Calculated properties

an O vacancy near the interface of amorphous SiO2 on β-Ga2O3(-201) (1.7 Å into the β-Ga2O3 from interface 1, total charge 0, reaction: the O vacancy + H2 → 2 H on its cations) was studied in r2SCAN + harmonic transition-state theory (remark: one path at one site in one model; only H's modes are counted, with one too many at the saddle; no tunnelling; not checked against measurements), where its kinetic isotope effect on the reverse rate, hydrogen over deuterium (at 125 °C) equals 1.1 and its kinetic isotope effect on the reverse rate, hydrogen over deuterium (at 400 °C) equals 1.0. oxygen vacancy near the a-HfO<sub>2</sub>/a-SiO<sub>2</sub> interface (0.6 Å into the amorphous HfO2 from interface 2, total charge +2, reaction: H in the O vacancy + H on a nearby anion → the vacancy + H2) was studied in r2SCAN + harmonic transition-state theory (remark: one path at one site in one model; may include a change elsewhere in the stack; an end point may not be fully relaxed; the products have a lower arrangement; only H's modes are counted; no tunnelling; not checked against measurements), where its kinetic isotope effect on the reverse rate, hydrogen over deuterium (at 125 °C) equals 1.7 and its kinetic isotope effect on the reverse rate, hydrogen over deuterium (at 400 °C) equals 1.7. Within r2SCAN + harmonic transition-state theory, a Si dangling bond (backed by three Si, a centre of the Pb family) near the interface of SiO<sub>2</sub> on (110) silicon (0.9 Å into the Si from interface 1, total charge 0, reaction: Si• + H2S → Si-SH + H) (remark: one path at one site in one model; the bonds that change differ from those named; the released atom ends up bonded, not free; the products have a lower arrangement; only H's modes are counted, with one too many at the saddle; no tunnelling; not checked against measurements) is found to have a kinetic isotope effect on the reverse rate, hydrogen over deuterium (at 125 °C) of 2.0 and a kinetic isotope effect on the reverse rate, hydrogen over deuterium (at 400 °C) of 1.4. Within r2SCAN + harmonic transition-state theory, an N vacancy near the interface of Al<sub>0.25</sub>Ga<sub>0.75</sub>N strained in-plane to the GaN(0001) lattice (4.2 Å into the GaN from interface 1, the Ga face, (0001), of GaN against Al0.25Ga0.75N, total charge +1, reaction: the N vacancy + H2 → 2 H on its cations) (remark: one path at one site in one model; only H's modes are counted; no tunnelling; not checked against measurements) is found to have a kinetic isotope effect on the reverse rate, hydrogen over deuterium (at 125 °C) of 1.5 and a kinetic isotope effect on the reverse rate, hydrogen over deuterium (at 400 °C) of 1.4.